the reaction Zn(C2H5)* + RuOF4* → Zn(C2H5)F* + RuOF3* on Ru(0001) by rev-vdW-DF2 (remark: this method missed its lab check; a lower minimum lies just before the saddle) -> activation energy E_a (reference: reactants adsorbed separately) 0.16 eV
reaction SiF* + H* → HF* + Si* on Si-terminated hexagonal MoSi2(10-11) by rev-vdW-DF2 (remark: this method missed its lab check) -> activation energy E_a (reference: reactants adsorbed separately) 1.96 eV